1. Ba₃ZrRu₂O₉ (space group P6₃/mmc), substitutional antimony on the ruthenium site (SbRu), substituted fraction x = 1/4: SevenNet-l3i5 (machine-learned potential) substitution energy -1.26 eV
2. MgZn₅Te₆ (space group P3m1), substitutional gallium on the zinc site (GaZn) (site 2 of 5), substituted fraction x = 1/15: MACE-MPA-0 (machine-learned potential) substitution energy 0.54 eV